First-principles data

A vacancy of Ge next to interstitial H in rutile GeO2 [P42/mnm] (charge -2, spin 1/2, about Cs symmetry, nucleus: Ge with 6 O at 1.86 to 1.92 Å, 1.92 Å from the atom with the most spin) was studied in r2SCAN on HSE06 geometries, where its germanium-73 quadrupole coupling constant (QCC) equals 12.0 MHz and its net unpaired spin inside the atomic Voronoi polyhedron equals -0.009 electrons.